{"formula": "trigonal ordered BeZnS₁.₅Se₀.₅", "sg": "P3m1", "xc": "HSE06@PBE", "calculated smallest direct gap [eV]": 3.127}
{"formula": "Si7Ge", "sg": "P-43m", "xc": "HSEsol", "calculated smallest direct gap [eV]": 0.920}
{"formula": "InY2AlN4", "sg": "P-4m2", "case": "+0.5% uniaxial strain along [100]", "xc": "HSE06@PBE", "calculated smallest direct gap [eV]": 1.813}
{"formula": "tetragonal HfO₈Si₂Sn", "sg": "I4̄m2", "case": "shear strain of +3% between the [100] and [001] directions", "xc": "HSE06@PBE", "calculated smallest direct gap [eV]": 4.400}